DFT results

GGA-PBEsol predicts that strontium arsenide (Sr3As2) (space group R-3c, rhombohedral) has an E_form of -1.07 eV per atom. As measured, Sr3As2 (phase not stated) has a formation enthalpy of -147.3 kcal/mol (298 K).

r²SCAN predicts that the Ca-Au-Mg compound CaAuMg3 (space group I4mm, tetragonal) has an E_form of -0.33 eV per atom.

r²SCAN predicts that barium neodymium ruthenium oxide (Ba2NdRuO6) (space group Fm-3m, cubic) (remark: doubtful: the cell isn't fully relaxed) has an E_form of -2.66 eV per atom.

HSE predicts that indium telluride (In7Te) (space group Fm-3m, cubic) has an E_form of -0.02 eV per atom.

revTPSS predicts that scandium manganese silver carbide (Sc2MnAgC) (space group P4/mmm, tetragonal) has an E_form of -0.37 eV per atom.

HSE predicts that lanthanum lead tin oxide (La2PbSnO6) (space group R3, rhombohedral) has an E_form of -2.47 eV per atom.

MACE-MPA-0 (machine-learned potential) gives lithium cadmium indium selenide (LiCdInSe3) (space group Cm, monoclinic) an E_form of -0.80 eV per atom.

HSE gives HfSeI2 (space group R3m, rhombohedral) an E_form of -0.64 eV per atom.

r²SCAN gives zirconium palladium platinum germanide (Zr2PdPtGe2) (space group Pmc2_1, orthorhombic) (remark: doubtful: it includes the strain energy of another functional's geometry) an E_form of -1.02 eV per atom.

r2SCAN+D3(BJ) predicts that Cu3Cd2AsO6 (space group C2/m) has an E_form of -1.01 eV per atom.

PET-OMat-S (machine-learned potential) predicts that TiNb2C2 (space group P4/mbm) has an E_form of -0.32 eV per atom.

DFT-LDA gives GaScN2 (space group P-3m1) (remark: doubtful: it includes the strain energy of another functional's geometry) an E_form of -1.28 eV per atom.